{"formula": "clean (111) surface of rhodium", "case": "C atom (bonded to 3 H and C; 6.5 Å above the adsorbate-free surface's top heavy atom) of intact adsorbed Si(OEt)4, surface coverage 1.01 nm⁻²", "xc": "r2SCAN+rVV10", "bond length C-H [Å]": 1.09, "bond length C-C [Å]": 1.51}
{"formula": "amorphous HfO2 with 6.7 OH per nm²", "case": "reaction [C6H5S]* + HfCl4 → Cl* + [C6H5S]HfCl3 at a full inhibitor layer of benzenethiol (bound by PhSH + OH* → C6H5S* + H2O; 4.2 per nm²), 1.19 nm² cell", "xc": "HSE06-D3(BJ)//r2SCAN+rVV10", "remark": "not checked against measurements; one patch of a glass that a learned potential made; other bonds change too", "transition-state energy (relative to the separated reactants) [eV]": -0.14, "activation barrier (from the adsorbed state) [eV]": 0.62, "reaction energy (from the separated reactants to the separated products) [eV]": 0.28}
{"formula": "reaction Pt(CH₃)₂(a) → Pt(CH₂)(CH₃)(a) + H(a) on PtSi(011), Si termination, b < a < c axis convention", "xc": "harmonic transition-state theory on rev-vdW-DF2", "remark": "this method missed its lab check on barriers", "log10 of the backward rate constant in s⁻¹ (300 °C, per site at unit coverages)": -0.3}
{"formula": "amorphous indium gallium zinc oxide with an atomic ratio of In:Ga:Zn = 2:2:1", "case": "In atom (bonded to 5 O; 3.78 Å from the defect) at interstitial H (charge -1; as a hydroxyl; nearest metals In at 2.6 Å, In at 2.8 Å, In at 2.9 Å, Ga at 3.0 Å and In at 3.1 Å)", "xc": "HSE06 on r2SCAN geometries", "remark": "such values missed their lab check, which had only other elements; a learned potential made the glass; the structure isn't a minimum in HSE06; metals trap two of the electrons, and in HSE06 such forms are almost never as stable as charge +1; includes a lasting rearrangement of the glass", "quadrupole coupling C_Q of ¹¹⁵In [MHz]": 158}
{"formula": "α-quartz SiO₂", "case": "F–vacancy defect pair (FO–VSi), charge 0, spin 1/2, about C1 symmetry, nucleus: F with 1 Si at 1.58 Å, part of the defect, 3.15 Å from the atom with the most spin", "xc": "HSE06 hybrid DFT", "remark": "in a test radical the isotropic part was over 25% off the all-electron value", "principal ¹⁹F hyperfine value (smallest in size) [MHz]": 2.20, "principal ¹⁹F hyperfine value (middle in size) [MHz]": -3.13, "principal ¹⁹F hyperfine value (largest in size) [MHz]": -3.41, "core-polarization part of the isotropic ¹⁹F hyperfine coupling [MHz]": 0.15}
{"formula": "gas-phase dissociation MoO2EtCl → Mo(O)EtCl + O", "xc": "r2SCAN-D4//ωB97X-D3(BJ)", "remark": "not checked against measurements; a ground state's spin is unsure", "bond dissociation energy at 0 K [eV]": 6.83}
{"formula": "first-order saddle point on the gas-phase protolysis pathway from IrF₆ + CH₃OH to Ir(CH₃O)F₅ + HF", "case": "quartet path", "xc": "ωB97X-D3(BJ)", "Ir-F distance (breaking bond) [Å]": 2.50, "Ir-F Mayer bond order (breaking bond)": 0.18, "H-O distance (breaking bond) [Å]": 1.81, "H-O Mayer bond order (breaking bond)": 0.04, "Ir-O distance (forming bond) [Å]": 2.64, "Ir-O Mayer bond order (forming bond)": 0.13}
{"formula": "tetragonal ZrO₂ (P42/nmc) in which yttrium takes 6.25% of the metal sites by successively filling neighboring metal planes normal to the polar phase's c axis and is compensated by vacancies at 1.56% of the oxygen positions", "case": "variable-cell relaxation to zero stress, Zr₃₀Y₂O₆₃ supercell", "xc": "DFT (PBEsol)", "remark": "the same calculation in r2SCAN+rVV10 missed its lab check", "energy relative to the polar Pca21 phase [meV per formula unit]": -2.5}
{"formula": "neutral Cl atom interacting with a neutral Br atom in vacuum", "case": "lowest electronic state found, relative to the separated-atom limit", "xc": "scalar-relativistic PBE0", "remark": "not checked against measurements", "interaction energy (0.2 Å apart) [eV]": 11013.1, "interaction energy (0.25 Å apart) [eV]": 6748.7, "interaction energy (0.3 Å apart) [eV]": 4381.1, "interaction energy (0.35 Å apart) [eV]": 3004.7, "interaction energy (0.4 Å apart) [eV]": 2160.8, "interaction energy (0.45 Å apart) [eV]": 1594.6}
{"formula": "CsCl-type LaZn", "sg": "Pm3̄m, #221", "case": "r2SCAN-relaxed structure", "xc": "DFT (PBEsol)", "remark": "the lattice has imaginary phonons at 295 K in one or more functionals", "mean Fermi velocity [×10⁵ m/s]": 5.26}
{"formula": "diamond cubic Si", "case": "substitutional Cu (CuSi), charge +1, spin 1, about C3v symmetry, nucleus: Si with 3 Si at 2.35 to 2.36 Å and 1 Cu at 2.42 Å, 2.42 Å from the atom with the most spin", "xc": "HSE06 hybrid DFT", "remark": "the ground state is unsure; rough, as it's sensitive to the k-mesh; the isotropic part lacks core polarization", "principal ²⁹Si hyperfine value (smallest in size) [MHz]": -4.54, "principal ²⁹Si hyperfine value (middle in size) [MHz]": -4.54, "principal ²⁹Si hyperfine value (largest in size) [MHz]": -9.97}
{"formula": "electron-impact ion-pair formation of Pd⁺ and O⁻ from gas-phase PdO", "xc": "ωB97M-V//ωB97X-D3(BJ)", "remark": "not checked against measurements; includes a large, rough spin-orbit shift", "thermochemical threshold energy at 0 K [eV]": 8.96}
{"formula": "NbN", "sg": "Fm3̄m, #225", "case": "under uniaxial tension along [110], all other stress components relaxed", "xc": "r2SCAN meta-GGA", "remark": "in r2SCAN the structure is unstable, or nearly so, even before it's strained", "distance between the Nb-N neighbours that the load stretches most (at 0% tensile strain) [Å]": 2.206, "distance between the Nb-N neighbours that the load stretches most (at 1% tensile strain) [Å]": 2.209, "distance between the Nb-N neighbours that the load stretches most (at 2.5% tensile strain) [Å]": 2.216, "distance between the Nb-N neighbours that the load stretches most (at 5% tensile strain) [Å]": 2.229, "distance between the Nb-N neighbours that the load stretches most (at 6.2% tensile strain) [Å]": 2.235, "distance between the Nb-N neighbours that the load stretches most (at 6.6% tensile strain) [Å]": 2.237}
{"formula": "ZrCo₃B₂", "sg": "P6/mmm, #191", "xc": "r2SCAN meta-GGA", "remark": "not checked against measurements; the lattice has imaginary phonons at 295 K in one or more functionals", "share of the projected density of states at the Fermi level (Zr s orbitals) [%]": 1, "share of the projected density of states at the Fermi level (Zr d orbitals) [%]": 25, "share of the projected density of states at the Fermi level (Co s orbitals) [%]": 2, "share of the projected density of states at the Fermi level (Co p orbitals) [%]": 2, "share of the projected density of states at the Fermi level (Co d orbitals) [%]": 59, "share of the projected density of states at the Fermi level (B s orbitals) [%]": 1}
{"formula": "gas-phase dissociation SeEtF → SeEt + F", "xc": "CCSD(T)//ωB97X-D3(BJ)", "remark": "not checked against measurements", "bond dissociation energy at 0 K [eV]": 3.49}
{"formula": "tetragonal (P42/nmc) Hf0.5Zr0.5O2 with Pb on 6.25% of the cation sites and compensating vacancies on 3.12% of the O sites", "case": "stress-free, one quasi-random Hf15Zr15Pb2O62 cell", "xc": "r2SCAN+rVV10", "remark": "this method missed its lab check; the tetragonal cell is distorted, and is tetragonal only on average", "mean static permittivity (at fixed strain)": 28.0, "lowest principal static permittivity (at fixed strain)": 24.9, "middle principal static permittivity (at fixed strain)": 27.7, "highest principal static permittivity (at fixed strain)": 31.4}
{"formula": "gas-phase dipolar dissociation e⁻ + SeH(NH₂) → SeH⁻ + NH₂⁺ + e⁻", "xc": "PBE0-D3(BJ)//ωB97X-D3(BJ)", "remark": "not checked against measurements", "thermochemical threshold energy at 0 K [eV]": 11.33}
{"formula": "Zr at the Σ3 (112)[1-10] symmetric tilt grain boundary in fcc Cu", "case": "substituting for Cu on the boundary plane, one solute atom per 0.63 nm²", "xc": "r2SCAN meta-GGA", "remark": "this method missed its lab check", "segregation energy from a substitutional site in bulk Cu (negative if bound) [eV]": -0.31}
{"formula": "(001)-oriented SrRuO₃/P4mm-PbTiO₃/SrRuO₃ heterostructure with SrO-terminated electrodes under short-circuit boundary conditions", "case": "17 cation planes thick, ending in TiO2, cubic perovskite SrRuO3 strained to fit the film, abrupt single-domain model, with Al in place of all the outermost cations at its top interface, polarized toward the top interface", "xc": "r2SCAN+rVV10", "remark": "not checked against measurements; carriers spilled into the film in r2SCAN+rVV10, so barriers and fields reflect a pinned band edge, not the interface; sensitive to spin in the reference capacitor; carriers spilled into the film in r2SCAN+rVV10, so barriers and fields reflect a pinned band edge, not the interface in the reference capacitor", "shift of the top interface's electron barrier from the stoichiometric interface's [eV]": 1.12}
{"formula": "alpha-Al2O3", "sg": "R-3c", "case": "Re on Al's site", "xc": "HSE06 hybrid DFT", "remark": "spin-orbit coupling matters here, and is left out; less sure for a partly filled d or f shell; the carriers may be the host's own; a charge may not be stable; the host's gap may be too narrow", "transition level above valence band (+4/+3) [eV]": 0.52, "transition level below conduction band (+4/+3) [eV]": 7.59}
{"formula": "3R-MoS2", "sg": "R3m", "case": "Al on Mo's site", "xc": "r2SCAN+rVV10", "remark": "this charge state isn't settled", "Bader charge of the Al atom (defect charge 0) [e]": 2.38, "Bader charge of the Al atom (defect charge -1) [e]": 2.38}
{"formula": "Si substituting for Co at the coincidence interface of Si-terminated CoSi2(111) with Ta-terminated WC-type TaN(0001)", "case": "1 antisite/0.86 nm², 7:12 surface-cell match, twist angle 10.9°, strain in TaN of -2.2% and -2.2%", "xc": "r2SCAN meta-GGA", "remark": "not checked against measurements; an idealized interface, with no sites tried inside the TaN; the conductor would break within itself first", "free-surface segregation energy from a substitutional site in bulk CoSi2 (negative if bound) (antisite atom on the TaN fracture surface) [eV]": -0.62}
{"formula": "wurtzite ZnO", "sg": "P6₃mc, #186", "case": "Mn substituting for Zn (MnZn), N↑ − N↓ equivalent to 4 μB at q = +1 and 5 μB at q = 0", "xc": "DD-r2SCAN", "transition level above valence band (+1/0) [eV]": 1.36, "transition level below conduction band (+1/0) [eV]": 1.99}
{"formula": "adsorbate-free GaN(112̄0)", "case": "reaction Mg (adatom) + Ga (top layer) → Mg (top layer) + Ga (adatom) (an adatom's exchange into the top layer), lateral cell area of 1.14 nm²", "xc": "r2SCAN+rVV10", "remark": "not checked against measurements", "activation barrier [eV]": 0.64, "reverse barrier [eV]": 1.42}
{"formula": "wurtzite AlN with Sb on 16.7% of the cation sites", "case": "stress-free, one quasi-random Al40Sb8N48 cell", "xc": "HSE06 hybrid DFT", "remark": "the same calculation in r2SCAN+rVV10 missed its lab check", "optical permittivity perpendicular to c": 5.76, "optical permittivity along c": 6.43}
{"formula": "theta-CuAl₂", "sg": "I4/mcm, #140", "case": "Cu-on-Al antisite defect (CuAl)", "xc": "DFT (PBEsol)", "remark": "not checked against measurements", "change in formation energy at a hydrostatic volume change of -1.5% [meV]": -48, "change in formation energy at a hydrostatic volume change of +1.5% [meV]": 45, "change in formation energy at -2% biaxial strain in the (001) plane [meV]": -36, "change in formation energy at +2% biaxial strain in the (001) plane [meV]": -14, "change in formation energy at -1% strain under uniaxial stress along [100] [meV]": -4, "change in formation energy at +1% strain under uniaxial stress along [100] [meV]": -1}
{"formula": "w-AlN with 25% of the cation sites occupied by Mg and 25% by Zr (dopants in fully substituted c-axis columns)", "case": "variable-cell relaxation to zero stress, Al₂₄Mg₁₂Zr₁₂N₄₈ supercell", "xc": "DFT-LDA", "remark": "not checked against measurements", "lattice constant a [Å]": 3.315, "lattice constant c [Å]": 4.911}
{"formula": "gas-phase reaction TiI4 → TiI3 + I", "xc": "a collision-limit estimate on ωB97M-V//PBE0-D3(BJ)", "remark": "not checked against measurements; unsure, as CCSD(T) disagrees", "log10 of an upper bound on the high-pressure rate constant in s⁻¹ (200 °C)": -3.3, "log10 of an upper bound on the high-pressure rate constant in s⁻¹ (300 °C)": 0.4, "log10 of an upper bound on the high-pressure rate constant in s⁻¹ (400 °C)": 3.0}
{"formula": "Σ13 (31-40)[0001] symmetric tilt grain boundary in hcp Ru", "xc": "r2SCAN meta-GGA", "shortest Ru-Ru distance [Å]": 2.40}
{"formula": "Si–Sn bond oxidation in SiF₃-SnH₃ (SiGeSn cluster model) by aqueous H₂O₂", "case": "3 additional explicit water molecules, 1 M etchant, stepwise oxidation", "xc": "LC-ωPBE-D3(BJ)/SMD//B3LYP-D4", "remark": "this method missed its lab check", "Gibbs energy barrier at 25 °C (largest rise from the reactants or any minimum reached first) [kJ/mol]": 76.2, "log10 of the Eyring rate per bond in s⁻¹ (25 °C, 1 mol/L of etchant)": -0.6}
{"formula": "the reaction Ta(N(CH3)2)2* + H* → Ta(N(CH3)2)* + HN(CH3)2* on Al-terminated Al3Ta(110)", "xc": "r2SCAN+rVV10//rev-vdW-DF2", "remark": "this method puts whole depositions too far uphill", "reaction energy (each species adsorbed separately) [eV]": 0.29}
{"formula": "gaseous MnO3", "case": "name: manganese trioxide", "xc": "ωB97M-V//ωB97X-D3(BJ)", "Mn 3d share of the extra electron's orbital in the relaxed anion [%]": 73, "O 2p share of the extra electron's orbital in the relaxed anion [%]": 13, "Mn 4s share of the extra electron's orbital in the relaxed anion [%]": 13, "root-mean-square radius of the extra electron's orbital in the relaxed anion [Å]": 1.1}